Within r2SCAN+U, GdBi$_3$Fe$_4$O$_{12}$ (Pm, monoclinic) (remark: the magnetic order is undecided) is found to have a net magnetization of 0.35 μB/atom. ScHBr2 (P63/mmc) was studied in r2SCAN, where its net magnetization equals 0.00 μB/atom. Mg$_2$VO$_3$ (Immm, orthorhombic) was studied in r2SCAN+U, where its net magnetization equals 0.00 μB/atom. Ho4AsS3 (Pm-3m) was studied in r2SCAN (remark: 4f moments left out), where its net magnetization equals 0.00 μB/atom.